Simulation summary

[DFT-r2SCAN] CuBS2 (I-42d), (110) surface: ionization potential (IP) = 5.5 eV
[r2SCAN+U] triclinic copper(II) tungstate(001) slab: ionization potential (IP) = 7.4 eV
[DFT-r2SCAN] ZnSnO2(20-1) slab (#12): ionization potential (IP) = 5.5 eV
[DFT-r2SCAN] HfTiO4 (P21212), (102) surface: ionization potential (IP) = 7.8 eV
[r2SCAN+rVV10] RbNdS2(10-14) slab (#166) (remark: 4f levels left out): ionization potential (IP) = 4.8 eV
[DFT-r2SCAN] TaO2 (tantalum dioxide) (#14), (001) slab: ionization potential (IP) = 4.5 eV
[r2SCAN+U] K2Ti8O17(100) slab (#12): ionization potential (IP) = 6.6 eV
[DFT-r2SCAN] Ba4In6O13 (Iba2), (100) surface: ionization potential (IP) = 5.5 eV
[DFT-r2SCAN] CeTh3O8(10-14) slab (#166): ionization potential (IP) = 6.2 eV
[DFT-r2SCAN] Ba2MgC6O6N6(0001) slab (#148): ionization potential (IP) = 5.3 eV
[r2SCAN+rVV10] KVO3 (potassium metavanadate) (#57), (120) slab: ionization potential (IP) = 7.2 eV
[DFT-r2SCAN] La6WO12(21-31) slab (#148): ionization potential (IP) = 5.5 eV
[r2SCAN+U+rVV10] CuCoO2(10-10) slab (#194), no spin: ionization potential (IP) = 5.1 eV
[r2SCAN+rVV10] InTeS(110) slab (#14): ionization potential (IP) = 5.0 eV
[DFT-r2SCAN] ScAlN2 (Pna21), (100) surface: ionization potential (IP) = 4.5 eV
[DFT-r2SCAN] monoclinic wolframite scandium niobate(010) slab: ionization potential (IP) = 7.3 eV